As1 Ir2 Ru2 Si3 (P21/c) by r²SCAN → total magnetic moment per atom 0.00 μ_B/atom
Ba1 Hf2 S4 (P21/m) by r²SCAN → total magnetic moment per atom 0.00 μ_B/atom
Cs2WO(O2)F4 (P-1) by r2SCAN+rVV10 → total magnetic moment per atom 0.00 μ_B/atom
Ga3 La2 Pd4 (Cmce) by r²SCAN → total magnetic moment per atom 0.00 μ_B/atom
C8 Na1 Sb2 Ta1 Zr8 (P31m) by r²SCAN → total magnetic moment per atom 0.00 μ_B/atom
Mg1 O6 Te1 Ti1 (P-31c) by r²SCAN → total magnetic moment per atom 0.00 μ_B/atom
Mo11Re2Ge2 (I4/mmm) by r²SCAN → total magnetic moment per atom 0.00 μ_B/atom
O17 Ti9 (Cmcm) by r²SCAN (remark: the magnetic order is undecided) → total magnetic moment per atom 0.00 μ_B/atom
C2A (Ca2Al2O5) (Pmna) by r²SCAN → total magnetic moment per atom 0.00 μ_B/atom
Ni1 Ru1 W2 (Pmmn) by revTPSS → total magnetic moment per atom 0.00 μ_B/atom
As1 N4 Pa3 (Cmcm) by r²SCAN → total magnetic moment per atom 0.00 μ_B/atom
CuI (Pnma) by r²SCAN → total magnetic moment per atom 0.00 μ_B/atom
Bi1 La1 Se3 (P21/m) by r2SCAN+D4 → total magnetic moment per atom 0.00 μ_B/atom
Ag15 In1 N32 P15 Sc1 (I-4) by r2SCANh → total magnetic moment per atom 0.00 μ_B/atom
cubic perovskite AgNiF3 (Pm-3m) by r2SCAN+U → total magnetic moment per atom 0.00 μ_B/atom
silver nickel oxide (AgNiO2) (P1) by r²SCAN (remark: the magnetic order is undecided) → total magnetic moment per atom 0.10 μ_B/atom
Hf2 O5 Tl2 (P-1) by r²SCAN → total magnetic moment per atom 0.00 μ_B/atom
N3 Na1 S6 Zr6 (P-31m) by r²SCAN → total magnetic moment per atom 0.00 μ_B/atom
CuRhP2O7 (P21) by r2SCAN+rVV10 → total magnetic moment per atom 0.00 μ_B/atom
Ge3 Mg2 O8 (R-3m) by HSE → total magnetic moment per atom 0.00 μ_B/atom
Ga2 Li3 N3 (P3m1) by r²SCAN → total magnetic moment per atom 0.00 μ_B/atom
Ga1 Li2 Ta1 (P4mm) by r²SCAN → total magnetic moment per atom 0.00 μ_B/atom
Sr8HgSn7O24 (P-1) by r2SCANh → total magnetic moment per atom 0.00 μ_B/atom
Li1 Pd3 (Pm-3m) by r²SCAN → total magnetic moment per atom 0.00 μ_B/atom